Computed values

We ran DFT-LDA on Nb3TaIn4O16 [C2] (remark: doubtful: it includes the strain energy of another functional's geometry) and found that its ΔE_mix vs. C2 InTaO4 and C2 InNbO4 is -0.133 meV atom⁻¹.
We ran HSE06 hybrid DFT on NbTaIn2O8 [C2] (remark: doubtful: it includes the strain energy of another functional's geometry) and found that its ΔE_mix vs. C2 InTaO4 and C2 InNbO4 is 0.363 meV atom⁻¹.